Q: What does r²SCAN give for La3Ag4Si4 (Immm)?
A: The cell volume per atom is 22.0 Å³/atom.

Task: estimate the r²SCAN+U+rVV10 result for K2MoCl6 (potassium hexachloromolybdate(IV)) (I4/mmm, tetragonal).
Answer: largest site-resolved magnetic moment 1.42 Bohr magnetons, μ_0M 0.00 T and energy advantage of parallel spin alignment over the best alternative arrangement -6 meV per magnetic atom

Q: What does DD-RSH-CAM give for Mg2SiS4 (I-42m)?
A: The calculated difference between the lowest direct and fundamental band gaps (E_dir − E_g) in DD-RSH-CAM is 0.29 eV.

Q: What does HSE give for ScWN3 (Pnma, orthorhombic)?
A: The calculated lowest direct bandgap is 0.47 eV.